First-principles data

At the PET-OMAD-S (machine-learned potential) level, sulvanite Cu3NbTe4 in P-43m shows a longitudinal wave velocity of the polycrystalline aggregate of 2.988 km s⁻¹, a transverse sound velocity vt of the polycrystalline aggregate of 1.660 km s⁻¹ and a θD from the mean sound velocity of 187.5 K.

At the GW (G₀W₀@PBE) level, ZnSe (biaxially strained by -0.8% in the (001) plane) shows a calculated band gap of 2.40 eV. Experiment gives unstrained ZnSe (F-43m) a band gap of 2.6 eV (300 K).

At the PBE level, TiH2 in P42/mnm shows a DOS near EF (about ±0.2 eV) of 0.335 states/eV per atom and an E − E_fluorite of 213.7 meV atom⁻¹.

According to PBE, BaAlGeH in P3m1 (+1% biaxial strain in the (0001) plane) has a calculated band gap of 0.64 eV.